First-principles data

wurtz-stannite Cu2MgSiS4 by r2SCAN, without spin-orbit coupling, over all directions => mean electron effective mass 0.30 electron masses
SrZrN2 in R-3m, neutral N vacancy by r²SCAN (remark: unsure) => change of the net moment by a vacancy 0.00 μB
Mg2Ag5Ga3(210) slab in C2/c by r²SCAN => surface energy 0.8 J/m²
ThIrSi3 in I4mm by r²SCAN => net magnetic moment 0.0 μB per atom
manganese phosphorus trisulfide in C2/m by r2SCAN+rVV10 => density 2.96 g/cm³, energy above competing phases -86 meV/atom, cohesive energy 3.92 eV/atom
MgRh3 in Pm-3m by r²SCAN => volume 14 Å³ per atom
ZrVSn in I4/mmm by r²SCAN => volume 20 Å³ per atom
TiGaSi in Cmcm by r²SCAN => net magnetic moment 0.0 μB per atom
BaYCuS3 in Cmcm by r²SCAN => computed least direct gap 1.60 eV
wolframite-type scandium niobate in P2/c, gap: G0W0, wavelength: 589, thickness: 500 by r2SCAN with independent particles and G0W0's gap, at long wavelengths => long-wave refractive index by independent particles 2.12, long-wave birefringence by independent particles 0.102
Ba2Ti3Ta4O18 in P21/c by G0W0 from r2SCAN => least direct gap by G0W0 from r2SCAN 5.00 eV, excess of the least direct gap over the band gap by G0W0 from r2SCAN 0.07 eV
ordered ZnTe0.8Se0.2 in I-4 by DD-RSH-CAM with spin-orbit coupling => computed excess of the least direct gap over the band gap by DD-RSH-CAM 0.00 eV